Crystal; Symmetry; Case; Functional; Calculated electronic band gap [eV]
MnCo4Al5; P4/mmm; on the lattice of MnCo4Ga5; optPBE-vdW; 0.0